DFT results

According to GW (G₀W₀@PBEsol), lanthanum tantalate in P-4m2 has a theoretical band gap of 3.29 eV. According to Stillinger-Weber (force field), Cd4SSe2Te in Pm has a lowest q = 0 optical phonon frequency ν_opt (minus sign if imaginary) of 67.49 1/cm. At the PET-OMat-S (machine-learned potential) level, ordered SrGa1.5Al2.5 in P2 shows a heat of formation of -0.31 eV/atom. According to PBE+D3(BJ), CdHgAsBr in P3m1 (on the lattice of CdHgAsCl) has an average nearest-neighbor distance ⟨d_NN⟩ of 2.643 angstrom and an average distance from the Br site to its 3 nearest neighbors of 2.847 angstrom. According to DFT-PBE, Al4ZrC4 in P-3m1 (-1% uniaxial strain along [1-100]) has a mean strain normal to the load axis of 0.231 %. At the HSE03 level, LiCo2O4 in Imma shows a largest on-site spin moment of 2.973 μB. According to DFT-PBEsol, Sb3AlPAs3 in Pm has a lowest q = 0 optical phonon frequency ν_opt (minus sign if imaginary) of 48.37 1/cm. According to DFT-HSE06, Ba3ZrTi2O9 in P4/mmm has a theoretical smallest direct gap of 3.343 eV.